gaseous Al2(C5H10N)2(Me)4 in the saturated vapor over solid Al2(C5H10N)2(Me)4 (C5H10N has SMILES [NH-]C1CCCC1), molecular solid, SG P41212, 4 f.u./primitive cell by PBE0-D4//rev-vdW-DF2 (remark: the same calculation in rev-vdW-DF2 missed its lab check on differences between like compounds; melting and decomposition are ignored; this method overstates metal-organics' vapor pressures, on average over tenfold) -> mole fraction at the temperature giving a vapor pressure of 1 Torr 1
gaseous VC12H28O4 in the saturated vapor over solid V2(OiPr)8, molecular crystal, space group P-1, 1 formula unit per primitive cell by r2SCAN+rVV10//rev-vdW-DF2 (remark: the same calculation in rev-vdW-DF2 missed its lab check on differences between like compounds; melting and decomposition are ignored) -> mole fraction at the temperature giving a vapor pressure of 1 Torr 1
gaseous RhC22H38N4 in the saturated vapor over solid Rh2(C11H19N2)4 (C11H19N2 has SMILES CC(C)(C)c1cc(C(C)(C)C)[n-]n1), molecular crystal, space group C2/c, 2 formula units per primitive cell by rev-vdW-DF2 (remark: this method missed its lab check on differences between like compounds; melting and decomposition are ignored; this method overstates metal-organics' vapor pressures, on average over tenfold; this functional's sublimation energies depend on the pseudopotentials) -> mole fraction at the temperature giving a vapor pressure of 1 Torr 3.6e-09
gaseous Ag2(thd)2(PEt3)2 in the saturated vapor over solid Ag2(thd)2(PEt3)2, crystal of discrete molecules packed in P-1, 2 f.u. in the primitive cell by r2SCAN-D4//rev-vdW-DF2 (remark: the same calculation in rev-vdW-DF2 missed its lab check on differences between like compounds; melting and decomposition are ignored; this method overstates metal-organics' vapor pressures, on average over tenfold; a very soft mode may overstate the entropy and pressure) -> mole fraction at the temperature giving a vapor pressure of 1 Torr 0.0024
gaseous Ga2(C6H12NO)2(Me)4 in the saturated vapor over solid Ga2(C6H12NO)2(Me)4 (C6H12NO has SMILES CC([O-])=NC(C)(C)C), molecular crystal, space group P-1, hypothetical packing copied from the Al analogue by PBE0-D4//rev-vdW-DF2 (remark: the same calculation in rev-vdW-DF2 missed its lab check on differences between like compounds; melting and decomposition are ignored; this method overstates metal-organics' vapor pressures, on average over tenfold; a free molecule has an imaginary mode) -> mole fraction at the temperature giving a vapor pressure of 1 Torr 0.0011
gaseous Mg4(OiPr)4(Me)4 in the saturated vapor over solid Mg4(OiPr)4(Me)4, molecular crystal, space group P2/c, 2 formula units per primitive cell by r2SCAN+rVV10//rev-vdW-DF2 (remark: the same calculation in rev-vdW-DF2 missed its lab check on differences between like compounds; melting and decomposition are ignored) -> mole fraction at the temperature giving a vapor pressure of 1 Torr 1
gaseous Os2(C5H4Me)2(CO)4 in the saturated vapor over solid Os2(C5H4Me)2(CO)4, molecular solid, space group: P21/c, formula units per primitive cell: 2, packing: hypothetical, from the Ru analog by rev-vdW-DF2 (remark: this method missed its lab check on differences between like compounds; melting and decomposition are ignored; this method overstates metal-organics' vapor pressures, on average over tenfold; this functional's sublimation energies depend on the pseudopotentials) -> mole fraction at the temperature giving a vapor pressure of 1 Torr 1